{"formula": "Al2 Ca4 N1", "sg": "I41/amd", "case": "(110) face, 5.1 Å film", "xc": "DFT-r2SCAN", "work function Φ [eV]": 2.4}
{"formula": "Mo3 Ta1 Ti2", "sg": "P3m1", "case": "(11-20) face, 9.1 Å film", "xc": "DFT-HSE06", "remark": "doubtful: it includes the strain energy of another functional's geometry", "specific surface energy [J/m2]": 2.6}